1. BiSbSeTe2 (R3m, rhombohedral), two-dimensional (2D) nanosheet, 1 ML: LDA (remark: doubtful) electron affinity (EA) 4.59 eV
2. MnCoSi (Pnma, orthorhombic), (100) slab, 11.2 Å thick layer: LDA total magnetic moment per atom 1.13 μB per atom
3. BeZnO2 (P3m1, trigonal), Li atom occupying a Zn lattice site, 1/9 substitution: GGA-PBE unit cell dimension a 2.945 Å, unit cell dimension c 5.009 Å, mean dopant–neighbour distance over the 4 closest atoms 1.898 Å, per-atom volume change ΔV/V0 -1.859 %
4. Li2AgAlN2 (Pmn21, orthorhombic), (100) slab, 4.8 Å thick layer: HSE06@PBE (remark: doubtful: the cells may differ in a second way, such as a distortion that only some of them made, so their differences needn't come from the stated change) IP 4.34 eV